DFT results

aqueous-phase ligand exchange between [Ru(OH)4(H2O)2] and NH3 yielding [Ru(NH3)(OH)4(H2O)] + H2O by PBE0-D3(BJ)/SMD//B3LYP-D4 with 12 explicit outer waters (remark: not checked against measurements, and ωB97M-V/SMD's mean absolute error on binding constants is 1.8 log units) -> common logarithm of the reaction equilibrium constant at 25 °C 6.5
gas-phase dissociation BMe2(OtBu) → BMe(OtBu) + CH3 by r²SCAN-D4//ωB97X-D3(BJ) (remark: not checked against measurements) -> bond dissociation energy D_0 3.88 eV
SiH2Cl2* -> SiH2Cl* + Cl* on PtSi(011) with Si termination, in the b < a < c setting by rev-vdW-DF2 (remark: not checked against measurements) -> Δ_rE for separately adsorbed species -1.33 eV
initially bare W(110), after adsorbing 7.1 Cl per nm², reaction HCl(g) → Cl(surface) + 1/2 H2(g), 0.85 nm² cell by RPBE//r²SCAN+rVV10 (remark: r2SCAN+rVV10 missed its lab check) -> mean reaction energy between zero coverage and this coverage -1.27 eV
nickel monosilicide (Pnma, #62), Ge substituting for Ni (Ge_Ni) by RPBE on r²SCAN geometries (remark: not checked against measurements) -> solution energy of Ge relative to bulk Ge and bulk Ni 3.35 eV
non-crystalline In–Ga–Zn oxide with [In]:[Ga]:[Zn] = 2:1:3, O atom (neighbours Zn at 1.96 Å (which has 4 O), Zn at 1.98 Å (4 O), Zn at 2.15 Å (4 O), In at 2.22 Å (6 O); H at 2.28 Å; 2.28 Å from the defect) at interstitial H (charge 0; as H on metal; nearest metals Zn at 1.7 Å, In at 2.0 Å, Zn at 2.8 Å, Zn at 2.9 Å and Zn at 3.0 Å) by r²SCAN (remark: a learned potential made the glass; the structure isn't a minimum in HSE06; this form is never the stable one in HSE06) -> integrated s spin density within the atom's PAW sphere 0.004 electrons, p-projected spin density integrated over the atomic PAW sphere 0.133 electrons
tetragonal (P42/nmc) ZrO2 with Al on 12.5% of the cation sites and compensating vacancies on 3.12% of the O sites, with the dopants filling adjacent cation planes in turn, normal to the polar phase's b axis, stress-free, Zr28Al4O62 cell by PBEsol (remark: not checked against measurements) -> average high-frequency dielectric constant ε_∞ 5.30
a-SiBCN containing 8 at.% H (Si28B24N54C8H10 cell), reaction Si-C + NH3 → Si-NH2 + H-C of one molecule with one Si-C bond, at one 1.82 Å bond picked as typical, with the attacked Si bonded to 3 N and 1 C, and the leaving C to 2 B and 2 Si at angles of 104°, 111° and 119° to the bond, in the product by r²SCAN+rVV10 (remark: the glass is a bond-switching model; other bonds change too) -> Bader charge on Si at the site of attack 3.11 e, Bader charge on the leaving C atom -2.10 e, Bader effective charge of the N atom originating from the molecule -1.66 e, net Bader charge on the transferring H 0.04 e
diamond cubic silicon (Fd-3m, #227), N–B complex (N_Si–B_Si), charge -1, spin 1/2, about C3v symmetry, nucleus: Si with 4 Si at 2.35 to 2.36 Å, 3.42 Å from the atom with the most spin, mean of 3 alike by PBEsol on HSE06 geometries (remark: sensitive to the k-mesh; the isotropic part lacks core polarization) -> isotropic ²⁹Si hyperfine parameter A_iso -36.1 MHz, axial component b of the ²⁹Si hyperfine tensor (A∥ = a + 2b) -2.20 MHz
substrate-free HfO2 film with a thickness of 8 cation layers, cut parallel to the (101) plane of the polar Pca21 crystal, polar axis c, 1×2 cell, with 3 × (F⁻ added on the positive face and O replaced by F on the negative face) per 73 Å² cell by r²SCAN+rVV10 (remark: not checked against measurements; includes the effect of the field from its faces' net charge) -> excess stress per surface in the direction of the 5.01 Å cell edge (positive values tensile) -0.12 N/m, excess stress per surface transverse to the 5.01 Å cell edge (positive values tensile) 4.08 N/m, magnitude of the excess stress σ_xy per face (x along the 5.01 Å cell edge) 1.01 N/m
ruthenium aluminide (Pm-3m, #221), in uniaxial strain normal to (100), lateral lattice held by r²SCAN (remark: run without spin, though a magnetic state lies lower at the highest stress; past the first instability in r2SCAN) -> in-plane normal stress along [010] at maximum stress (tension positive) 21.7 GPa, in-plane normal stress component orthogonal to [010] at the stress maximum (positive if tensile) 21.7 GPa, shortest interatomic distance d(Ru–Ru) at the highest stress for pairs that were neighbours before straining 2.98 Å, maximum Ru-Ru distance at maximum stress among pairs that are neighbors at zero strain 3.70 Å, shortest interatomic distance d(Al–Al) at the highest stress for pairs that were neighbours before straining 2.98 Å, maximum Al-Al distance at maximum stress among pairs that are neighbors at zero strain 3.70 Å
the reaction SiFI* → SiF* + I* on Si-terminated C49-TiSi2(021) (axes a < c < b) by rev-vdW-DF2 (remark: the saddle has no imaginary mode on a rigid slab; the surface itself rearranges; the barrier may be too low, as DFT didn't follow the whole path) -> TS Si···I distance (bond cleavage) 2.93 Å, net adsorbate charge at the transition state from Bader analysis -0.50 e, ZPE difference between transition state and initial state -0.02 eV
hydroxylated α-Al2O3 (0001) facet with bridge-bonded OH at a surface concentration of 15.3/nm², surface O atom (bonded to 2 Al, and to Si of the adsorbate; accepting an H bond from O; 0.1 Å above the adsorbate-free surface's top heavy atom) beside the adsorbed product of the step O-H* + Si2H6 → O-SiH3* + SiH4, coverage 0.73 per nm² by PBEsol ΔSCF on r²SCAN+rVV10 geometries (remark: its lab check passed, but had no case like this; the product may have lower forms) -> O 1s XPS binding energy referred to the vacuum level of the surface before adsorption and calibrated to a single measured peak 535.42 eV, binding energy offset of the oxygen 1s photoemission peak from the substrate's own peak 1.08 eV
H2SO4 attack on a Si(OH)2F-OSi(OH)3 cluster representing SiO2 with Si–O bond rupture in aqueous medium, 3 further explicit waters, etchant at 1 mol/L, its parts already together, associative path by PBE0-D3(BJ)/SMD//B3LYP-D4 (remark: this method missed its lab check) -> free energy of the pre-reaction complex with respect to the isolated reactants at 25 °C -0.6 kJ/mol, Gibbs free energy of the first intermediate (adduct) relative to the separated reactants at 25 °C 45.2 kJ/mol, TS2 free energy referenced to the free reactants (H-transfer step, T = 25 °C) 69.3 kJ/mol, G(INT2, adduct) − G(separated reactants) at 25 °C 69.6 kJ/mol, Gibbs free energy of TS3 (Si-O bond cleavage) relative to the separated reactants at 25 °C 70.9 kJ/mol, Gibbs free energy of the product complex relative to the separated reactants at 25 °C 34.5 kJ/mol
cyclo[C(CH2CH3)(O)CCCHCH]* → CH3CH2C(C)(O)CHCHC* on Rh(211) by rev-vdW-DF2 (remark: this method missed its lab check) -> intrinsic activation energy of the surface step, from the adsorbed reactant 0.52 eV
isolated neutral S–Y diatomic system, lowest electronic state found by scalar-relativistic r²SCAN -> highest occupied orbital eigenvalue ε_H at 1.8 Å -3.71 eV, highest occupied orbital eigenvalue ε_H at 2 Å -3.98 eV